GFN1-xTB (tight binding) predicts that the rhenium tungsten zirconium sulfide ReWZr2S8 (#156) (remark: doubtful: it relaxed to a cell whose proportions differ from the given one's by over 8%) has a mean density of states in a window of roughly ±0.4 eV centred on E_F of 0.463 states/eV per atom.
DFT (LDA) gives the tantalum silicide Ta3Si (#82) a mean density of states in a window of roughly ±0.4 eV centred on E_F of 0.676 states/eV per atom.
DFT-r2SCAN gives Y2Pt (Pnma) a mean density of states in a window of roughly ±0.4 eV centred on E_F of 0.896 states/eV per atom.
TPSS predicts that the Pd-Ag-Au-Sn compound Pd4AgAuSn2 (#129) has a mean density of states in a window of roughly ±0.4 eV centred on E_F of 0.406 states/eV per atom.
DFT-r2SCAN predicts that the titanium indium phosphide Ti4InP3 (#194) has a mean density of states in a window of roughly ±0.4 eV centred on E_F of 0.538 states/eV per atom, a polycrystalline shear modulus in the Voigt-Reuss-Hill approximation of 72.18 GPa, a modulus of elasticity (Hill average) of 180.0 GPa, an elastic tensor component C11 of 199.8 GPa, an elastic tensor component C12 of 72.89 GPa and an elastic tensor component C13 of 83.37 GPa.
BEEF-vdW gives the tin platinum telluride Sn3Pt2Te10 (#164) a mean density of states in a window of roughly ±0.4 eV centred on E_F of 0.423 states/eV per atom.
LDA+SOC predicts that the Cu-Au-Li compound CuAuLi8 (#88) ((001) in-plane biaxial strain of +1%) has a mean density of states in a window of roughly ±0.4 eV centred on E_F of 0.358 states/eV per atom, a strain-induced change in total energy of 0.450 meV/atom and a direction-averaged in-plane stress σ_ip (positive for tension) of 0.409 GPa.
rev-vdW-DF2 gives the hafnium tin telluride Hf2Sn3Te10 (#164) ((0001) in-plane biaxial strain of -2%) a mean density of states in a window of roughly ±0.4 eV centred on E_F of 0.470 states/eV per atom, a strain-induced change in total energy of 6.274 meV/atom and a direction-averaged in-plane stress σ_ip (positive for tension) of -1.418 GPa.
DFT-PBEsol predicts that the tantalum vanadium nitride TaVN2 (#164) has a mean density of states in a window of roughly ±0.4 eV centred on E_F of 0.431 states/eV per atom.
LAK gives TiMo3S6Te2 (#156) a mean density of states in a window of roughly ±0.4 eV centred on E_F of 0.232 states/eV per atom.
DFT-r2SCAN predicts that the yttrium indium oxide Y6In3O2 (#139) has a mean density of states in a window of roughly ±0.4 eV centred on E_F of 0.474 states/eV per atom.
r2SCAN+rVV10 predicts that the zirconium tantalum molybdenum sulfide ZrTaMo2S8 (#25) (ε_biax = +2% in the (010) plane, all other strains zero) has a mean density of states in a window of roughly ±0.4 eV centred on E_F of 0.491 states/eV per atom, a strain-induced change in total energy of 11.05 meV/atom and a direction-averaged in-plane stress σ_ip (positive for tension) of 4.565 GPa.
v2-sregTM gives VOF2 (vanadyl difluoride) (#15) a mean density of states in a window of roughly ±0.4 eV centred on E_F of 0.277 states/eV per atom, a spin polarization P close to the Fermi level of 98.89 % and a largest atomic spin magnetic moment of 1.019 Bohr magnetons.
mTASK gives TaSnSi4CGe5 (R3) a mean density of states in a window of roughly ±0.4 eV centred on E_F of 0.316 states/eV per atom.
MVS gives the Hf-Pd-Ag-Al compound HfPdAgAl (#111) a mean density of states in a window of roughly ±0.4 eV centred on E_F of 0.365 states/eV per atom.
DFT-r2SCAN predicts that the zirconium palladium platinum germanide Zr4PdPt3Ge4 (#6) (remark: doubtful: the average over energy may be far from the value at the Fermi level itself, and can even change the other way) has a mean density of states in a window of roughly ±0.4 eV centred on E_F of 0.248 states/eV per atom.